Relaxed structures from a DFT study of O on As's site at the Al core of the 90° Shockley partial in AlAs (F-43m)

They can include metastable forms and reference structures, such as a clean host or a free molecule. Learned potentials proposed many of the starting structures, and made any amorphous part.

The defect in the dipole's cell (Al288As287O, net moment 1 μB), relaxed in r2SCAN:
576
Lattice="19.6482 -19.728 0.0167 22.0094 19.728 -0.0284 0 0 16.0645" pbc="T T T"
As 15.692 -13.565 0.019
Al 18.016 -12.74 0.016
As 10.994 -10.274 0.031
As 17.984 -10.275 0.012
Al 20.306 -9.455 0.007
Al 13.329 -9.436 0.008
As 20.341 -6.991 0.007
Al 15.72 -6.153 0.004
Al 22.661 -6.164 0.003
Al 29.517 -6.24 0.013
Al 8.616 -6.137 0.028
As 29.555 -3.794 0
As 36.252 -3.76 0.018
As 8.531 -3.675 0.033
As 15.851 -3.695 0
As 22.789 -3.7 -0.003
Al 3.816 -2.865 0.014
Al 18.212 -2.872 0.001
Al 1.121 0.415 0.013
Al 7.949 0.423 0.021
Al 35.9 0.362 -0.011
As 35.486 2.825 0.021
As 21.182 2.873 -0.009
Al 23.518 3.709 -0.011
Al 37.807 3.696 0.002
As 30.658 6.109 0.037
As 16.739 6.196 0
As 23.631 6.169 -0.004
Al 19.039 7.003 -0.004
Al 25.965 6.981 0.003
Al 32.999 6.959 0.016
As 26 9.447 0.002
As 19.059 9.455 0.003
Al 14.456 10.233 0.023
Al 21.361 10.283 -0.004
Al 28.329 10.271 0.016
As 21.321 12.743 -0.004
As 28.302 12.74 0.002
Al 16.706 13.52 0.006
Al 23.629 13.565 -0.006
As 23.517 16.026 -0.016
Al 18.866 16.842 -0.008
As 3.465 -0.409 0.06
Al 30.651 3.62 0.087
As 14.424 12.676 0.064
Al 31.848 -3.007 0.172
Al 13.967 0.611 0.253
As 32.24 -0.637 0.536
Al 11.645 0.607 1.362
As 12.255 -3.573 1.859
As 34.758 -0.514 1.941
Al 24.369 0.424 1.929
As 10.946 2.928 1.923
Al 6.509 3.744 1.897
As 17.024 -16.846 2.017
Al 19.343 -16.024 2.006
As 19.2 -13.566 2.014
As 26.087 -13.54 1.976
Al 14.489 -12.772 2.031
Al 21.509 -12.751 2.006
As 14.483 -10.285 2.022
As 21.464 -10.291 2.006
As 28.343 -10.269 1.993
Al 16.819 -9.454 2.023
Al 23.773 -9.474 1.999
Al 30.658 -9.51 2.005
Al 9.831 -9.408 2.041
As 30.648 -7.081 2.006
As 16.858 -6.982 2.026
As 23.791 -7.013 2.002
As 9.844 -6.911 2.033
Al 19.196 -6.164 2.017
Al 26.094 -6.188 2.001
Al 12.192 -6.063 1.956
As 5.038 -3.664 2.031
As 19.328 -3.7 2.021
As 26.183 -3.728 1.996
Al 21.67 -2.864 2.003
Al 28.489 -2.935 2.001
Al 35.146 -2.916 2.041
Al 14.7 -2.816 1.987
As 28.8 -0.476 1.952
As 22.013 -0.412 1.986
Al 17.537 0.412 2.03
Al 39.343 0.422 1.986
As 4.254 2.865 1.988
As 17.733 2.874 1.993
As 24.687 2.875 1.988
Al 34.227 3.559 2.04
Al 20.045 3.706 1.999
Al 27.062 3.671 1.995
Al 13.213 3.8 1.966
As 27.142 6.144 2.006
As 34.162 6.068 2.015
As 13.29 6.233 2.001
As 20.168 6.165 2.004
Al 8.724 7.024 1.955
Al 15.599 6.995 2.009
Al 22.481 6.998 2.004
Al 29.492 6.952 2.048
As 15.61 9.438 2.024
As 29.517 9.442 2.024
As 22.519 9.462 2.006
Al 17.904 10.265 2.011
Al 24.837 10.288 2.008
As 17.864 12.718 2.013
As 24.812 12.755 2.005
Al 20.154 13.555 2.005
Al 27.132 13.594 2.009
As 20.04 16.012 1.995
Al 22.326 16.851 1.991
As 22.021 19.308 1.988
Al 32.933 -6.26 2.105
Al 7.362 -2.784 2.065
As 15.262 -0.418 2.065
Al 4.666 0.423 2.052
As 31.783 2.76 2.135
As 32.894 -3.827 2.206
As 7.051 -0.325 2.167
Al 31.073 0.378 2.379
As 11.784 -0.391 3.672
Al 11.195 -2.763 3.931
Al 27.682 0.413 3.903
Al 35.883 0.405 3.908
As 20.478 -16.854 4.033
Al 22.774 -16.024 4.031
As 15.707 -13.564 4.031
As 22.651 -13.573 4.021
Al 24.948 -12.759 4.01
Al 18.033 -12.746 4.027
As 10.995 -10.279 4.042
As 17.996 -10.283 4.023
As 24.9 -10.307 4.011
Al 20.318 -9.466 4.018
Al 27.195 -9.489 4.004
Al 13.32 -9.405 4.019
As 27.188 -7.052 4.008
As 20.348 -7.003 4.017
As 13.338 -6.911 3.997
Al 29.504 -6.331 4.011
Al 22.666 -6.178 4.011
Al 15.697 -6.122 4.029
Al 8.681 -6.009 4.041
As 29.496 -3.915 3.99
As 36.29 -3.755 4.04
As 15.796 -3.652 4.04
As 22.783 -3.716 4.008
As 8.711 -3.487 4.048
Al 3.798 -2.871 4.032
Al 18.181 -2.851 4.022
Al 25.098 -2.88 4
As 3.472 -0.416 4.021
As 25.379 -0.424 3.98
As 38.242 -0.414 3.996
Al 1.147 0.42 4.009
Al 14.08 0.394 4.039
Al 20.904 0.423 4.023
As 28.214 2.836 4.026
As 14.3 2.867 3.963
As 21.183 2.878 4.008
As 35.512 2.855 4.03
As 7.554 3.022 3.998
Al 16.602 3.691 4.003
Al 23.522 3.709 3.997
Al 37.845 3.701 4.004
Al 9.853 3.791 3.958
As 16.714 6.149 4.015
As 9.863 6.234 3.956
As 23.642 6.174 4.007
Al 12.158 7.026 4.004
Al 19.018 6.977 4.011
Al 25.975 6.997 4.009
Al 33 6.952 4.022
As 19.05 9.434 4.014
As 12.154 9.46 4.01
As 26.021 9.472 4.012
Al 14.465 10.228 4.036
Al 21.353 10.272 4.014
Al 28.353 10.316 4.022
As 21.316 12.732 4.012
As 28.359 12.808 4.012
Al 16.723 13.523 4.029
Al 23.621 13.56 4.01
As 23.505 16.02 4.002
Al 18.896 16.857 4.006
As 18.56 -0.406 4.082
Al 30.639 3.606 4.128
As 30.655 6.097 4.076
As 14.448 12.663 4.07
Al 31.716 -3.036 4.218
Al 8.053 0.627 4.274
As 31.211 -0.618 4.74
Al 10.367 0.605 5.383
As 28.898 -0.615 5.76
As 34.865 -0.465 5.934
As 10.962 2.939 5.947
As 19.196 -13.567 6.043
As 26.083 -13.533 6.043
Al 21.507 -12.752 6.038
Al 14.528 -12.726 6.035
As 14.499 -10.253 6.023
As 21.461 -10.292 6.032
As 28.346 -10.27 6.013
Al 23.769 -9.477 6.025
Al 30.655 -9.492 6.036
Al 9.83 -9.406 6.046
Al 16.834 -9.444 6.027
As 30.647 -7.057 6.041
As 16.87 -6.98 6.022
As 23.784 -7.019 6.023
As 9.839 -6.909 6.045
Al 19.205 -6.164 6.022
Al 26.088 -6.208 6.016
Al 12.189 -6.065 6.025
As 26.164 -3.757 6.012
As 5.015 -3.692 6.034
As 19.334 -3.705 6.017
As 12.245 -3.575 6.025
Al 28.477 -3.032 5.986
Al 21.672 -2.869 6.014
Al 35.142 -2.929 6.032
Al 7.326 -2.797 6.042
As 22.016 -0.419 6.025
Al 24.332 0.441 5.999
Al 39.38 0.428 5.992
As 4.244 2.876 6.044
As 17.706 2.871 6.028
As 24.668 2.89 6.012
Al 13.248 3.736 5.983
Al 20.033 3.695 6.017
Al 27.029 3.704 6.007
Al 34.31 3.691 6.048
As 13.287 6.186 5.997
As 20.16 6.158 6.02
As 27.13 6.169 6.024
As 34.21 6.159 6.031
Al 8.729 7.016 5.978
Al 15.589 6.981 6.023
Al 22.477 6.988 6.015
As 15.608 9.427 6.041
As 22.514 9.452 6.02
As 29.511 9.46 6.034
Al 17.907 10.247 6.024
Al 24.834 10.275 6.02
As 17.877 12.697 6.025
As 24.802 12.74 6.017
Al 20.162 13.554 6.022
Al 27.121 13.574 6.015
As 20.054 16.014 6.014
Al 22.341 16.856 6.017
As 22.072 19.32 6.012
As 17.019 -16.845 6.055
Al 19.343 -16.025 6.063
Al 32.95 -6.282 6.093
Al 14.656 -2.789 6.067
As 6.767 -0.39 6.123
Al 4.492 0.418 6.075
Al 17.354 0.422 6.076
Al 6.508 3.752 6.093
Al 29.479 6.977 6.056
As 32.918 -3.844 6.161
As 14.961 -0.338 6.199
As 31.968 2.829 6.153
Al 32.631 0.443 6.433
As 10.23 -0.412 7.681
Al 10.842 -2.792 7.944
As 25.546 -0.414 7.939
Al 27.934 0.421 7.88
Al 35.974 0.391 7.914
As 15.695 -13.558 8.05
Al 18.021 -12.736 8.047
Al 24.951 -12.731 8.048
As 17.986 -10.272 8.041
As 24.916 -10.276 8.042
Al 20.309 -9.452 8.036
Al 13.329 -9.43 8.036
Al 27.214 -9.444 8.015
As 13.367 -6.953 8.013
As 20.344 -6.99 8.034
As 27.232 -6.994 8.025
Al 15.718 -6.15 8.033
Al 22.663 -6.162 8.026
Al 29.545 -6.211 8.042
As 36.281 -3.792 8.029
As 15.847 -3.692 8.027
As 22.792 -3.698 8.023
As 29.61 -3.747 8.032
Al 18.207 -2.871 8.031
Al 25.114 -2.86 8.01
As 18.56 -0.426 8.028
As 38.285 -0.433 8
Al 20.882 0.423 8.013
As 21.178 2.876 8.024
As 28.245 2.862 7.99
As 14.337 3.038 8.049
Al 23.514 3.713 8.02
Al 37.823 3.706 8.031
Al 9.869 3.772 7.962
Al 16.641 3.764 8.042
As 9.853 6.217 7.984
As 16.739 6.203 8.037
As 23.629 6.172 8.028
Al 12.157 6.99 8.005
Al 19.04 7.005 8.032
Al 25.963 6.985 8.034
Al 32.997 6.968 8.037
As 12.157 9.426 8.014
As 19.06 9.457 8.038
As 25.998 9.451 8.033
Al 14.458 10.224 8.05
Al 21.364 10.282 8.031
Al 28.327 10.274 8.043
As 21.325 12.741 8.032
As 28.3 12.743 8.03
Al 16.722 13.49 8.029
Al 23.633 13.564 8.028
As 23.524 16.025 8.026
Al 18.889 16.83 8.021
As 20.528 -16.844 8.088
Al 22.844 -16.017 8.106
As 22.661 -13.565 8.057
As 10.993 -10.267 8.058
Al 8.609 -6.127 8.057
As 8.519 -3.663 8.063
Al 3.822 -2.862 8.057
As 3.471 -0.407 8.13
Al 1.138 0.421 8.083
Al 7.963 0.433 8.08
As 35.497 2.833 8.052
Al 30.65 3.629 8.107
As 30.657 6.115 8.062
As 14.431 12.668 8.091
Al 31.931 -3.018 8.23
As 7.621 2.9 8.168
Al 13.946 0.638 8.301
As 32.489 -0.61 8.732
Al 11.612 0.633 9.406
As 34.77 -0.61 9.806
As 12.258 -3.574 9.9
As 28.83 -0.47 9.938
As 14.481 -10.281 10.05
As 21.458 -10.277 10.043
As 28.341 -10.248 10.022
Al 30.659 -9.514 10.033
Al 23.762 -9.444 10.034
As 30.646 -7.085 10.038
As 23.791 -6.989 10.033
Al 19.196 -6.163 10.044
Al 26.099 -6.177 10.028
Al 12.195 -6.064 9.993
As 19.329 -3.7 10.047
As 26.193 -3.717 10.019
Al 21.669 -2.863 10.028
Al 28.503 -2.93 10.027
Al 14.703 -2.822 10.02
As 22.013 -0.411 10.013
Al 24.367 0.428 9.957
Al 39.322 0.426 10.029
As 10.825 2.926 10.027
As 17.74 2.871 10.038
As 24.688 2.878 10.016
Al 20.051 3.705 10.038
Al 27.062 3.675 10.024
Al 13.135 3.786 10.049
As 27.141 6.147 10.036
As 34.156 6.081 10.04
As 13.271 6.218 10.036
As 20.168 6.164 10.04
Al 15.585 6.982 10.045
Al 22.481 6.997 10.039
Al 8.72 7.053 9.982
As 22.518 9.459 10.041
Al 17.898 10.253 10.047
Al 24.838 10.284 10.042
As 24.812 12.751 10.04
Al 20.151 13.544 10.041
Al 27.134 13.584 10.042
As 20.035 16.002 10.035
Al 22.321 16.842 10.028
As 21.994 19.298 10.031
As 17.002 -16.845 10.061
Al 19.314 -16.016 10.061
As 19.188 -13.559 10.055
As 26.101 -13.544 10.063
Al 14.487 -12.766 10.058
Al 21.496 -12.734 10.053
Al 16.818 -9.452 10.051
Al 9.832 -9.407 10.07
As 16.858 -6.981 10.053
As 9.844 -6.91 10.059
Al 32.938 -6.307 10.141
As 5.037 -3.673 10.071
Al 35.151 -3.042 10.054
Al 7.361 -2.81 10.109
As 15.24 -0.421 10.101
Al 4.632 0.433 10.125
Al 17.522 0.41 10.067
As 4.401 2.896 10.134
Al 34.21 3.581 10.056
Al 29.49 6.957 10.074
As 15.6 9.424 10.058
As 29.516 9.445 10.051
As 17.859 12.707 10.052
As 7.017 -0.326 10.215
As 31.769 2.784 10.164
As 32.893 -3.875 10.267
Al 6.699 3.764 10.348
Al 31.07 0.408 10.441
As 11.75 -0.382 11.718
Al 27.706 0.407 11.916
Al 24.935 -12.707 12.041
As 24.886 -10.269 12.045
Al 27.19 -9.477 12.035
As 20.344 -6.996 12.048
As 27.183 -7.043 12.039
As 13.342 -6.916 12.03
Al 29.501 -6.335 12.044
Al 22.66 -6.165 12.042
As 29.487 -3.919 12.019
As 22.783 -3.705 12.035
Al 25.1 -2.876 12.025
Al 11.203 -2.77 11.973
As 25.397 -0.421 11.998
As 38.115 -0.427 11.976
Al 1.109 0.411 12.049
Al 35.73 0.407 11.969
As 14.286 2.86 12.001
As 21.195 2.874 12.04
As 35.465 2.857 12.049
O 7.601 3.491 12.017
Al 16.596 3.688 12.038
Al 23.531 3.706 12.031
Al 37.809 3.695 12.033
Al 9.494 3.763 11.973
As 16.707 6.145 12.049
As 9.806 6.198 11.978
As 23.645 6.171 12.04
Al 12.123 6.984 12.032
Al 19.014 6.973 12.046
Al 25.979 6.992 12.044
As 12.129 9.425 12.041
As 26.022 9.467 12.046
Al 21.348 10.265 12.049
As 21.308 12.724 12.049
As 28.361 12.798 12.045
Al 23.615 13.547 12.045
As 23.492 16.005 12.039
Al 18.868 16.846 12.033
As 20.463 -16.86 12.068
Al 22.753 -16.027 12.067
As 15.686 -13.569 12.063
As 22.647 -13.567 12.055
Al 18.012 -12.744 12.06
As 10.995 -10.279 12.072
As 17.985 -10.28 12.055
Al 20.305 -9.457 12.051
Al 13.321 -9.409 12.052
Al 15.702 -6.128 12.06
Al 8.687 -6.034 12.074
As 36.266 -3.767 12.096
As 15.804 -3.66 12.068
As 8.717 -3.503 12.084
Al 3.785 -2.896 12.066
Al 18.188 -2.856 12.053
As 3.428 -0.446 12.055
As 18.565 -0.412 12.108
Al 14.067 0.391 12.078
Al 20.911 0.419 12.054
As 28.214 2.835 12.053
As 30.65 6.111 12.105
Al 32.997 6.954 12.056
As 19.043 9.43 12.052
Al 14.447 10.195 12.071
Al 28.355 10.307 12.055
As 14.437 12.631 12.112
Al 16.709 13.503 12.068
Al 30.628 3.628 12.164
Al 31.703 -3.045 12.263
Al 8.127 0.305 12.333
As 31.179 -0.625 12.732
Al 10.428 0.694 13.449
Al 6.698 3.748 13.695
As 28.886 -0.627 13.79
As 10.843 3.047 13.9
As 26.101 -13.558 14.012
As 28.34 -10.258 14.043
As 26.147 -3.76 14.041
Al 28.461 -3.046 14.02
Al 21.677 -2.869 14.049
As 34.789 -0.457 14.014
Al 24.351 0.436 14.029
Al 39.286 0.413 14.005
As 4.391 2.885 13.965
As 17.72 2.863 14.047
As 24.674 2.885 14.046
Al 20.043 3.691 14.044
Al 27.036 3.695 14.045
Al 13.197 3.754 13.978
As 13.274 6.193 14.029
Al 8.723 7.039 14
Al 22.478 6.983 14.048
Al 27.116 13.547 14.049
As 20.03 16.016 14.046
Al 22.318 16.851 14.045
As 21.999 19.309 14.025
As 16.977 -16.855 14.072
Al 19.297 -16.03 14.073
As 19.178 -13.569 14.069
Al 14.52 -12.73 14.074
Al 21.488 -12.746 14.059
As 14.496 -10.257 14.057
As 21.447 -10.287 14.061
Al 23.751 -9.458 14.056
Al 30.652 -9.497 14.068
Al 9.833 -9.416 14.082
Al 16.83 -9.445 14.063
As 30.637 -7.065 14.074
As 16.871 -6.981 14.056
As 23.772 -7.006 14.055
As 9.845 -6.919 14.08
Al 32.938 -6.291 14.128
Al 19.205 -6.164 14.057
Al 26.08 -6.21 14.051
Al 12.194 -6.075 14.059
As 5 -3.725 14.063
As 19.339 -3.706 14.051
As 12.257 -3.584 14.055
Al 7.317 -2.872 14.081
Al 35.101 -2.918 14.088
Al 14.671 -2.802 14.097
As 22.03 -0.421 14.053
Al 4.472 0.414 14.068
Al 17.367 0.414 14.102
Al 34.284 3.686 14.094
As 20.162 6.153 14.051
As 27.134 6.161 14.058
As 34.204 6.156 14.065
Al 15.584 6.977 14.056
Al 29.48 6.975 14.096
As 15.6 9.421 14.078
As 22.512 9.445 14.053
As 29.512 9.457 14.071
Al 17.898 10.249 14.06
Al 24.832 10.265 14.054
As 17.863 12.701 14.07
As 24.796 12.727 14.05
Al 20.149 13.555 14.054
As 32.89 -3.86 14.2
As 6.732 -0.464 14.162
As 14.977 -0.354 14.218
As 31.943 2.843 14.175
Al 32.516 0.442 14.455
As 10.225 -0.398 15.685
Al 27.951 0.407 15.934
As 7.619 2.887 15.874
As 20.521 -16.85 16.049
Al 22.84 -16.03 16.022
Al 24.949 -12.748 16.036
As 24.908 -10.293 16.045
As 13.37 -6.959 16.048
Al 25.113 -2.864 16.049
Al 10.848 -2.791 15.958
As 25.554 -0.419 15.977
As 38.243 -0.427 16.038
Al 20.894 0.42 16.043
As 28.249 2.851 16.029
As 14.338 3.017 16.016
Al 9.86 3.786 16.004
Al 16.64 3.756 16.046
As 9.85 6.226 16.008
Al 12.156 6.996 16.044
As 12.155 9.431 16.048
As 22.658 -13.577 16.054
Al 27.203 -9.463 16.055
As 27.21 -7.018 16.06
As 18.572 -0.428 16.057
